DFT results

According to HSE06 on r2SCAN geometries, an O atom (bonded to 1 In and 2 Ga at 1.84 to 2.08 Å) in amorphous In-Ga-Zn oxide (In:Ga:Zn = 2:3:1) (defect-free, quenched sample 7) (remark: such values missed their lab check; a learned potential made the glass) has a C_Q (e²qQ/h) of ¹⁷O of 5.44 MHz. At the HSE06 on r2SCAN geometries level, an O atom (bonded to 3 Ga; 3.61 Å from the defect) at an O vacancy with one H 2.0 Å away (charge -1; as H on metal; the missing O was bonded to 3 Ga; the metals nearest to the vacant site are Ga at 1.2 Å, Ga at 1.5 Å, Ga at 2.9 Å, Ga at 3.3 Å and Ga at 3.5 Å) in amorphous oxide of Ga and Zn in the atomic ratio 5:1 (remark: such values missed their lab check; a learned potential made the glass; metals trap two of the electrons; includes a lasting rearrangement of the glass) shows a C_Q (e²qQ/h) of ¹⁷O of 5.33 MHz. At the HSE06 on r2SCAN geometries level, an O atom (bonded to 4 Ga at 1.95 to 2.10 Å) in amorphous Ga2O3 (defect-free, quenched sample 7) (remark: such values missed their lab check; a learned potential made the glass) shows a C_Q (e²qQ/h) of ¹⁷O of 1.61 MHz. According to r2SCAN, an O atom (bonded to 2 Ga and 1 Zn; 2.71 Å from the defect) at interstitial H (charge -1; as H on metal; nearest metals Ga at 1.5 Å, Ga at 2.6 Å, Ga at 2.8 Å, Ga at 3.1 Å and Zn at 3.1 Å) in amorphous oxide of Ga and Zn in the atomic ratio 2:1 (remark: such values missed their lab check; a learned potential made the glass; usually not the lowest form at this charge; includes a lasting rearrangement of the glass) has a C_Q (e²qQ/h) of ¹⁷O of 6.03 MHz and a quadrupole asymmetry parameter η of 0.47. At the HSE06 on r2SCAN geometries level, an O atom (bonded to 1 Ga and 2 Zn; 3.03 Å from the defect) at an O vacancy (charge 0; the missing O was bonded to 2 Ga and 1 Zn; nearest metals Ga at 1.5 Å, Ga at 1.6 Å, Zn at 2.3 Å, Zn at 3.3 Å and Ga at 3.6 Å) in amorphous oxide of Ga and Zn in the atomic ratio 1:1 (remark: such values missed their lab check; a learned potential made the glass) shows a C_Q (e²qQ/h) of ¹⁷O of 6.03 MHz. At the HSE06 on r2SCAN geometries level, an O atom (bonded to 1 In, 1 Ga and 1 Zn; 3.21 Å from the defect) at an O vacancy holding two H (charge +2; as one H on metal and a hydroxyl; the missing O was bonded to 1 In, 1 Ga and 2 Zn; nearest metals Zn at 1.9 Å, Zn at 2.0 Å, Ga at 2.2 Å, In at 2.4 Å and Ga at 3.5 Å) in a-In–Ga–Zn–O with cation ratio In:Ga:Zn = 1:4:1 (remark: such values missed their lab check; a learned potential made the glass; the structure isn't a minimum in HSE06) shows a C_Q (e²qQ/h) of ¹⁷O of 4.63 MHz. At the r2SCAN level, an O atom (bonded to 4 In; 2.78 Å from the defect) at an O vacancy (charge +2; the missing O was bonded to 2 In and 2 Zn; nearest metals Zn at 2.1 Å, In at 2.4 Å, Zn at 2.5 Å, In at 2.7 Å and In at 3.2 Å) in amorphous oxide of In and Zn in the atomic ratio 2:1 (remark: such values missed their lab check; a learned potential made the glass; the sign means little, as η is near 1) shows a C_Q (e²qQ/h) of ¹⁷O of 1.67 MHz and a quadrupole asymmetry parameter η of 0.99. According to r2SCAN, an O atom (bonded to 3 In at 2.08 to 2.20 Å) in amorphous oxide of In and Ga in the atomic ratio 2:1 (melt-quench model no. 6, without defects) (remark: such values missed their lab check; a learned potential made the glass) has a C_Q (e²qQ/h) of ¹⁷O of 4.30 MHz and a quadrupole asymmetry parameter η of 0.41. At the HSE06 on r2SCAN geometries level, an O atom (bonded to 3 In; to 4 In without the defect; 2.77 Å from the defect) at interstitial H (charge -1; as a hydroxyl; nearest metals In at 2.5 Å, In at 2.7 Å, In at 2.8 Å, In at 2.9 Å and In at 2.9 Å) in In2O3 with an amorphous structure (remark: such values missed their lab check; a learned potential made the glass; it may ionize in a larger cell; metals trap two of the electrons, and in HSE06 such forms are almost never as stable as charge +1; includes a lasting rearrangement of the glass) shows a C_Q (e²qQ/h) of ¹⁷O of 5.45 MHz. At the HSE06 on r2SCAN geometries level, an O atom (bonded to 1 In and 3 Zn; 3.49 Å from the defect) at interstitial H (charge -1; as H on metal; nearest metals Zn at 1.7 Å, Zn at 1.7 Å, Zn at 2.6 Å, Zn at 2.7 Å and Zn at 2.9 Å) in amorphous oxide of In and Zn in the atomic ratio 1:2 (remark: such values missed their lab check; a learned potential made the glass; usually not the lowest form at this charge; includes a lasting rearrangement of the glass; the sign means little, as η is near 1) shows a C_Q (e²qQ/h) of ¹⁷O of -3.10 MHz. At the r2SCAN level, an O atom (bonded to 2 In and 2 Zn; to 1 In and 2 Zn without the defect; 3.86 Å from the defect) at an O vacancy holding two H (charge +2; as one H on metal and a hydroxyl; the missing O was bonded to 3 In; nearest metals In at 1.9 Å, In at 2.3 Å, In at 2.7 Å, Zn at 3.3 Å and Zn at 3.4 Å) in amorphous In-Zn oxide (In:Zn = 1:1) (remark: such values missed their lab check; a learned potential made the glass; includes a lasting rearrangement of the glass; the sign means little, as η is near 1) shows a C_Q (e²qQ/h) of ¹⁷O of 2.41 MHz and a quadrupole asymmetry parameter η of 0.98. At the HSE06 on r2SCAN geometries level, an O atom (bonded to 3 Ga; 3.63 Å from the defect) at interstitial H (charge -1; as a hydroxyl; nearest metals Zn at 2.4 Å, Ga at 2.4 Å, In at 2.7 Å, Zn at 2.8 Å and Zn at 2.8 Å) in amorphous In-Ga-Zn oxide (In:Ga:Zn = 1:3:2) (remark: such values missed their lab check; a learned potential made the glass; metals trap two of the electrons, and in HSE06 such forms are almost never as stable as charge +1) shows a C_Q (e²qQ/h) of ¹⁷O of 5.06 MHz. At the LAK on r2SCAN geometries level, an O atom (bonded to 2 In and 1 Zn; 2.70 Å from the defect) at interstitial H (charge +1; as a hydroxyl; nearest metals Zn at 2.4 Å, In at 2.6 Å, In at 2.7 Å, In at 3.0 Å and In at 3.1 Å) in amorphous oxide of In and Zn in the atomic ratio 5:1 (remark: such values missed their lab check; a learned potential made the glass) shows a C_Q (e²qQ/h) of ¹⁷O of 4.25 MHz. According to r2SCAN, an O atom (bonded to 2 In and 1 Ga at 1.84 to 2.11 Å) in amorphous In-Ga oxide (In:Ga = 1:1) (defect-free, quenched sample 7) (remark: such values missed their lab check; a learned potential made the glass) has a C_Q (e²qQ/h) of ¹⁷O of 4.16 MHz and a quadrupole asymmetry parameter η of 0.74. According to LAK on r2SCAN geometries, an O atom (bonded to 2 In and 1 Ga; 2.88 Å from the defect) at an O vacancy (charge +2; the missing O was bonded to 4 In; nearest metals In at 2.5 Å, In at 2.6 Å, In at 2.7 Å, In at 2.8 Å and Ga at 2.9 Å) in amorphous oxide of In and Ga in the atomic ratio 3:1 (remark: such values missed their lab check; a learned potential made the glass) has a C_Q (e²qQ/h) of ¹⁷O of 5.61 MHz. At the r2SCAN level, an O atom (bonded to 2 In and 1 Zn at 1.94 to 2.18 Å) in a-In–Ga–Zn–O with cation ratio In:Ga:Zn = 5:1:6 (melt-quench model no. 5, without defects) (remark: such values missed their lab check; a learned potential made the glass) shows a C_Q (e²qQ/h) of ¹⁷O of 3.07 MHz and a quadrupole asymmetry parameter η of 0.83.